{"formula": "HfN", "sg": "Fm-3m", "case": "Pd migration by the vacancy mechanism, on N's site, paired with a vacancy of N", "xc": "optB86b-vdW on r2SCAN geometries", "remark": "not checked against measurements", "vacancy–solute binding energy, positive for attraction [eV]": 0.04}
{"formula": "InP", "case": "Na_In, charge -1, spin 1/2, about C3v symmetry, nucleus: In with 4 P at 2.55 to 2.56 Å, 4.52 Å from the atom with the most spin, mean of 3 alike", "xc": "r2SCAN on HSE06 geometries", "site spin magnetisation (Voronoi-cell integration) [electrons]": -0.002}
{"formula": "RhSi", "sg": "Pnma", "case": "dissolved Pd, rich limits set by the pure elements or spontaneous vacancies, ignoring other compounds", "xc": "RPBE on r2SCAN geometries", "remark": "the same calculation in r2SCAN missed its lab check; this route is in doubt", "activation energy for Rh-vacancy-mediated diffusion at equilibrium under Rh-rich conditions, referenced to the most stable site [eV]": 5.29, "Q (V_Rh mechanism, equilibrium, Si-rich, from the most stable site) [eV]": 3.71}
{"formula": "the reaction CCHCHCHC* → CHCHC* + CHC* on Al-terminated D023-ZrAl3(110)", "xc": "rev-vdW-DF2", "remark": "this method missed its lab check", "activation barrier relative to the adsorbed reactant [eV]": 1.16}
{"formula": "unpassivated diamond (100) 2×1 with symmetric dimers", "case": "surface C atom (bonded to 3 C, and to N of the adsorbate; 0.1 Å above the adsorbate-free surface's top heavy atom) beside reacted Hf(NMe2)4 (split into C8H23HfN4 (on C) and H (on C)), adsorbed at an areal density of 0.99/nm²", "xc": "r2SCAN+rVV10", "remark": "other products may be lower", "smallest bonded C–C distance [Å]": 1.52, "longest C–C bond length [Å]": 1.63, "C–N bond length to the adsorbate [Å]": 1.51}
{"formula": "reaction MoO2Br2(g) + 5/3 BH3(g) → Mo(s) + 2/3 BBr3(g) + BH2OH(g) + H2O(g)", "xc": "rev-vdW-DF2", "remark": "this method missed its lab check, putting depositions too far uphill", "E_elec(products) − E_elec(reactants) [eV]": -2.20, "ΔG_rxn (200 °C, each gas at 1 bar) [eV]": -1.89, "ΔG_rxn (300 °C, each gas at 1 bar) [eV]": -1.88, "ΔG_rxn (400 °C, each gas at 1 bar) [eV]": -1.86}
{"formula": "CHCHCC(O)CH₂CH₂CC(ads) → CCHCC(O)CH₂CH₂CC(ads) + H(ads) on the Ir(100) surface", "xc": "harmonic transition-state theory on RPBE//rev-vdW-DF2", "log10 k_fwd (s⁻¹) at 200 °C": 3.4, "log10 k_fwd (s⁻¹) at 300 °C": 5.2, "log10 k_fwd (s⁻¹) at 400 °C": 6.4, "log10 of the backward rate constant in site⁻¹ s⁻¹ at 300 °C and unit coverages": 6.2}
{"formula": "amorphous SiO₂ (densified)", "case": "reaction Si-O + H2 → Si-H + H-O of one molecule with one Si-O bond, one typical bond, r = 1.61 Å, θ(Si–O–Si) = 142°, nearest neighbors of attacked Si: 4 O, of leaving O: 2 Si", "xc": "r2SCAN on r2SCAN+rVV10 geometries", "remark": "not checked against measurements; the glass is a bond-switching model", "pre-reactive complex energy relative to the separated reactants (free molecule and empty glass) [eV]": 0.15}
{"formula": "O₂* splitting into 2 O* on Rh(111) precovered with 1.9 MeCp per nm²", "case": "cell cross-section 1.57 nm^2", "xc": "harmonic transition-state theory on r2SCAN+rVV10//rev-vdW-DF2", "remark": "the same calculation in rev-vdW-DF2 missed its lab check on clean surfaces' barriers; any barrier to entering the layer is left out; the slab's lower magnetic state isn't used", "log10 of the reactive sticking coefficient at 300 °C, neglecting site blocking by the layer": 0.0}
{"formula": "zinc-blende SiC", "case": "vanadium atom occupying a Si lattice site, 3C polytype, charge 0, spin 1/2, about D2d symmetry, nucleus: Si with 4 C at 1.88 to 1.89 Å, 3.09 Å from the atom with the most spin, mean of 4 alike", "xc": "PBEsol on HSE06 geometries", "remark": "not a gapped ground state in this method", "site spin magnetisation (Voronoi-cell integration) [electrons]": 0.002}
{"formula": "gaseous ScCl3(py)⁻", "case": "doublet, anion of: trichloro(pyridine)scandium", "xc": "ωB97X-D3(BJ)", "Sc Hirshfeld charge [e]": 0.43, "net charge on each Cl atom from Hirshfeld population analysis [e]": -0.33, "Hirshfeld charge of the py ligand [e]": -0.42, "spin population (Hirshfeld) of the scandium atom": 0.09, "Hirshfeld spin population ρ_spin of each Cl": 0.00, "Hirshfeld spin population of the py ligand": 0.90}
{"formula": "Si–O bond cleavage of Si(CH₂Cl)(CH₃)₂–OSiH₃ by HF together with H₃O⁺ in aqueous solution (cluster model of a silylated oxide or low-k dielectric film)", "case": "direct mechanism with no adduct intermediate, 3 additional explicit waters, preformed etchant complex at 1 mol/L", "xc": "PBE0-D3(BJ)/SMD//B3LYP-D4", "remark": "this method missed its lab check", "overall free-energy barrier ΔG‡ (25 °C, largest climb from the reactants or any earlier minimum) [kJ mol⁻¹]": 86.5, "lg(k/s⁻¹) per bond from Eyring theory at 25 °C and c(preassociated etchant) = 1 mol/L": -2.4}
{"formula": "MoN(PF₃)₂* dissociation to MoN(PF₃)* + PF₃* on β-Mo₂N(001) (Mo/N termination)", "xc": "harmonic transition-state theory on r2SCAN+rVV10//rev-vdW-DF2", "remark": "the same calculation in rev-vdW-DF2 missed its lab check on barriers; a ligand is bound by another atom than usual; the barrier may be too low, as DFT didn't follow the whole path; an earlier saddle may be higher", "log10 of the backward rate constant in site⁻¹ s⁻¹ at 300 °C and unit coverages": 4.1}
{"formula": "clean NiSi(010) (Pnma setting, b the shortest axis)", "case": "surface Si atom (bonded to 4 Ni and Si, and to Zr of the adsorbate; 0.2 Å above the adsorbate-free surface's top heavy atom) beside intact adsorbed Zr(NMe2)4, adsorbed at an areal density of 0.44/nm²", "xc": "r2SCAN+rVV10", "remark": "the thin slab distorts; the surface is metastable, as it has a lower form; partly dissociated, with a bond stretched by over 18%", "d_min(Si–Ni) [Å]": 2.27, "largest bond length d(Si–Ni) [Å]": 2.46, "r(Si-Si) [Å]": 2.49, "Si–Zr bond length to the adsorbate [Å]": 3.01}
{"formula": "isolated slab with 6 metal-atom layers built from bulk antipolar Pbca ZrO₂ in the (100) orientation", "case": "indexed with a = 10.1 Å, b = 5.3 Å, c = 5.1 Å, coverage of 1 NH₃ per 27 Å² on each surface", "xc": "HSE06 on r2SCAN+rVV10 geometries", "remark": "not checked against measurements; the bare film is only metastable", "reaction energy per NH₃ taken up by the bare film (negative if exothermic) [eV]": -1.288}
{"formula": "a Ga vacancy near the interface of Al2O3 on As-terminated In0.5Ga0.5As(001)", "case": "8.3 Å into the In0.5Ga0.5As from interface 1, the upper As-terminated (001) face of In0.5Ga0.5As against Al2O3, at a site bonded to 4 As", "xc": "DFT-r2SCAN", "remark": "one site in one model; the defect moves or rebonds away from this site; not converged with the cell's size; a broken-symmetry spin state; the same calculation in HSE06 missed its lab check", "effective correlation energy U_eff at charge state 0 [eV]": -0.24, "effective correlation energy U_eff at charge state -1 [eV]": -0.39}
{"formula": "pristine monoclinic HfO₂(1̄11)", "case": "one impact of a neutral 25 eV Ar atom, angle of incidence 55° (normal = 0°), 1.80 Å from Hf 1.2 Å below the top and 1.58 Å from O 0.4 Å below the top, 0 K, depth below the topmost host atom, negative for positions above it", "xc": "r2SCAN molecular dynamics", "remark": "one trajectory, not a mean", "depth of the projectile at t = 1.2 fs [Å]": -2.89, "depth of the projectile at t = 7.1 fs [Å]": -2.51, "depth of the projectile at t = 13 fs [Å]": -2.14, "depth of the projectile at t = 18.9 fs [Å]": -1.77, "depth of the projectile at t = 24.8 fs [Å]": -1.40, "depth of the projectile at t = 30.8 fs [Å]": -1.04}
{"formula": "bare bixbyite In2O3(111)", "case": "Ti atom (in Cl3Ti; bonded to 3 Cl, and to 3 O of the surface) of reacted TiCl4 (split into Cl3Ti (on In and O) and Cl (on In)), coverage 0.56 per nm²", "xc": "r2SCAN on r2SCAN+rVV10 geometries", "remark": "other products may be lower", "ground-state Bader charge of Ti [e]": 2.12}
{"formula": "GaAs", "case": "N_As-Ga_As complex, charge 0, spin 1, about Cs symmetry, nucleus: As with 4 Ga at 2.45 to 2.52 Å, 3.91 Å from the atom with the most spin, mean of 2 alike", "xc": "DFT-HSE06", "remark": "the ground state is unsure; the isotropic part lacks core polarization; in a test radical the isotropic part was over 25% off the all-electron value", "isotropic hyperfine coupling to arsenic-75 [MHz]": 18.9, "axial component T of the As-75 hyperfine tensor (A∥ = a_iso + 2T) [MHz]": 10.5}
{"formula": "Ta₂C", "sg": "P3̄m1, trigonal", "case": "migration of the Nb interstitial", "xc": "optB86b-vdW on r2SCAN geometries", "remark": "not checked against measurements; a lower, disordered structure isn't counted", "migration barrier within the (001) plane [eV]": 2.75, "activation energy for migration in three dimensions [eV]": 3.08, "dissolution energy of Nb at the rate-limiting saddle point (reference: bulk niobium) [eV]": 10.62}
{"formula": "ligand-exchange pathway from WBr₅ + SiCl₄ to WBr₄Cl + SiBrCl₃ in the gas phase", "xc": "PBE0-D3(BJ)//ωB97X-D3(BJ)", "remark": "not checked against measurements; strong spin-orbit coupling is left out", "enthalpy of reaction at 298 K [kJ mol⁻¹]": 7.1}
{"formula": "a free-standing (01-11) film of 6 cation layers cut from hexagonal (P-3m1) La2O3", "case": "indexed on a 3.9 × 3.9 × 6.1 Å cell, 2×1 cell, with 1 × (3 O replaced by 2 N) on each face per 55 Å² cell", "xc": "r2SCAN+rVV10", "remark": "not checked against measurements", "distance between cation planes 1 and 2, counting inward from the surface (average of top and bottom faces) [Å]": 2.877, "distance between cation planes 2 and 3, counting inward from the surface (average of top and bottom faces) [Å]": 3.028, "distance between cation planes 3 and 4, counting inward from the surface (average of top and bottom faces) [Å]": 2.954}
{"formula": "gas-phase TS for protolytic formation of Ru(OOH)F₄ from RuF₅ and H₂O₂ with release of HF", "case": "quartet path", "xc": "ωB97X-V", "d(H–F) of the forming bond [Å]": 0.96, "Mayer bond order between the bond-forming H and F atoms": 0.87}
{"formula": "O vacancy in the interface region of SiO₂ on relaxed Si₀.₂₅Ge₀.₇₅(001)", "case": "at a depth of 4.0 Å in amorphous SiO₂ from interface 1, 2-fold coordinated by Si", "xc": "DFT-HSE06", "remark": "one site in one model; one charge is only metastable; not converged with the cell's size; this method missed its lab check", "thermodynamic transition level ε(+2/0) relative to the valence band maximum of amorphous SiO₂ [eV]": 2.56, "thermodynamic transition level (+2/0), energy below the conduction band minimum of amorphous SiO₂ [eV]": 4.91}
{"formula": "[GaBr(H₂O)₅]²⁺ + Br⁻ = [GaBr₂(H₂O)₄]⁺ + H₂O in aqueous solution", "xc": "ωB97M-V/SMD//B3LYP-D4 with 12 explicit outer waters plus a DLPNO-CCSD(T) correction found without them", "remark": "the same calculation in ωB97M-V/SMD missed its lab check; the method's mean absolute error on like measurements is 2.3 log units", "decadic logarithm of the complexation constant at 25 °C": -3.5}
{"formula": "TiN/Al₀.₆₇Sc₀.₃₃N/TiN stack in short circuit ((0001)-oriented wurtzite film, Ti-terminated (111) electrodes)", "case": "8 cation planes thick, ordered alloy with zigzag chains of the rarer cation, rock-salt TiN strained to fit the film, single domain, with Si in place of all the outermost cations at its top interface, polarized away from the top interface, at the interface that the polarization points away from", "xc": "r2SCAN+rVV10", "remark": "not checked against measurements; the electrode is strained by up to 5.6%; an interface reacted", "distance between the film's outermost cation plane and the first electrode plane [Å]": 2.43, "rumpling of the electrode's first atomic plane [Å]": 0.24, "net Bader charge on the half of the electrode adjacent to the interface [e/nm²]": 10.75, "mean QTAIM charge of the outermost N atoms in the film [e]": -1.99, "z(outermost N) − z(outermost cations) in the film (z pointing outward) [Å]": 1.23}
{"formula": "intermediate species in the vapor-phase oxidative addition IrCl₃ + SiH₂Cl₂ → Ir(SiH₂Cl)Cl₄", "case": "triplet, with both the old and the new bonds, off the path", "xc": "ωB97X-D3(BJ)", "r_Si–Cl (bond cleaved in the reaction) [Å]": 2.07, "Mayer bond order of the reaction's scissile Si–Cl bond": 1.05, "r(Ir–Si) for the bond made in the reaction [Å]": 2.58, "Ir-Si MBO (bond formed on reaction)": 0.30, "r(Ir–Cl) for the bond made in the reaction [Å]": 2.56, "Ir-Cl MBO (bond formed on reaction)": 0.30}
{"formula": "Cu", "sg": "Fm3̄m, cubic", "case": "kink on the close-packed B-type step (triangular microfacet) on the (111) surface, calculated on vicinal (17 19 9) with 7.3 Å wide terraces and a kink–kink distance of 11.4 Å, no reconstruction", "xc": "r2SCAN+rVV10 on rescaled PBEsol geometries", "remark": "this method missed its lab check; not converged with the slab's thickness or the k-mesh", "estimated mean kink–kink distance for noninteracting thermal kinks at T = 25 °C [nm]": 49, "estimated mean kink–kink distance for noninteracting thermal kinks at T = 200 °C [nm]": 5.6}
{"formula": "a free-standing (011) film of 8 cation layers cut from monoclinic (P21/c) Hf0.5Zr0.5O2", "case": "Hf and Zr in alternate planes, with 3 × (O added as a peroxide) on each face per 38 Å² cell", "xc": "r2SCAN+rVV10", "remark": "not checked against measurements; the k-mesh can miss a band edge", "ionization energy (IE) on the side with the higher vacuum energy [eV]": 7.57, "ionization energy of the surface with the lower vacuum level [eV]": 6.79, "EA (higher-vacuum-level surface) [eV]": 4.15, "electron affinity (EA) on the lower-vacuum-level side [eV]": 3.36, "computed E_g (counting any surface states) [eV]": 3.42}
{"formula": "Ti₂CN", "sg": "I4₁/amd, tetragonal", "case": "Y_Ti, alloy with ordered site occupancies", "xc": "optB86b-vdW on r2SCAN geometries", "remark": "not checked against measurements", "Y impurity formation energy, referenced to bulk Y and bulk Ti [eV]": 2.26}
{"formula": "Ag diffusing along the Ir(111)/TiN(111) CSL interface (Ti termination)", "case": "commensurate 16:13 interface supercell, rotated 13.9°, TiN strained 0.8%/0.8%", "xc": "RPBE", "remark": "the same calculation in r2SCAN missed its lab check; an idealized interface; metastable, as the host can rebuild around the defect", "E_m of the substitutional Ag–Ir vacancy pair along [1̄01] [eV]": 2.29, "E_m of the substitutional Ag–Ir vacancy pair along [12̄1] [eV]": 2.29}
{"formula": "GaP", "case": "O_P-Mg_Ga complex, charge -1, spin 1/2, about Cs symmetry, nucleus: Ga with 4 P at 2.35 to 2.36 Å, 3.87 Å from the atom with the most spin, mean of 2 alike", "xc": "DD-PBE0 on HSE06 geometries", "site spin magnetisation (Voronoi-cell integration) [electrons]": 0.027}